With HSE06, we obtain for NaSbI4 (P2/c) a computed electronic band gap of 2.70 eV.
Calculations on Ag3SbS4 (Pmn2_1) with DD-RSH-CAM with spin-orbit coupling yield a computed electronic band gap of 1.54 eV.
With an optimally tuned hybrid with spin-orbit coupling, we obtain for CuZn2AlTe4 (I-42m) a computed electronic band gap of 2.36 eV.
With r2SCAN, we obtain for BaSrPb2O6 (Pmn2_1) a computed electronic band gap of 0.74 eV.
With HSE06, we obtain for LiPN2 (I-42d) a computed electronic band gap of 5.14 eV.
Calculations on ErO(NO3) (Aem2) with DD-r2SCANH (remark: 4f levels left out) yield a computed electronic band gap of 6.45 eV.
Calculations on Sr2OTe (P4/nmm) with HSE06 yield a computed electronic band gap of 1.89 eV.
Calculations on ordered Hg0.2Cd0.8S (R3m) with r2SCAN+rVV10 yield a computed electronic band gap of 0.92 eV.
With r2SCAN, we obtain for ThZnAsN (R-3m) a computed electronic band gap of 0.98 eV.
Calculations on SiPN3 (Pmn2_1) with TASK yield a computed electronic band gap of 5.12 eV.
With r2SCAN, we obtain for In2F3 (C2/m) a computed electronic band gap of 1.28 eV.
With DD-r2SCANH with spin-orbit coupling, we obtain for Pd2S3 (Pmmn) a computed electronic band gap of 0.87 eV.
With HSE06, we obtain for orthorhombic PrBO3 (remark: 4f levels left out) a computed electronic band gap of 6.38 eV.
Calculations on RuSb12O20 (I23) with HSE06 yield a computed electronic band gap of 2.23 eV.
Calculations on La2B4O9 (P-1) with HSE06 yield a computed electronic band gap of 6.90 eV.
With HSE06, we obtain for Te2O5 (P21) a computed electronic band gap of 3.17 eV.
Calculations on BiScO4 (P2/c) with HSE06 yield a computed electronic band gap of 2.58 eV.
Calculations on CaSiO3 (I41/a) with HSE06 yield a computed electronic band gap of 6.34 eV.
Calculations on Y8Ge5Sb (I-4) with r2SCAN yield a computed electronic band gap of 0.00 eV.
Calculations on CaNb2Tc3 (P4/mmm) with r2SCAN yield a computed electronic band gap of 0.00 eV.
Calculations on Ra8Ga8O19 (C2/m) with HSE06 yield a computed electronic band gap of 2.40 eV.
With HSE06, we obtain for CaC2-III a computed electronic band gap of 3.59 eV.
With an optimally tuned hybrid with spin-orbit coupling, we obtain for Ba3Si2As4 (C2/c) a computed electronic band gap of 1.54 eV.
With HSE06, we obtain for Zn2Ge2As3P (C2) a computed electronic band gap of 1.43 eV.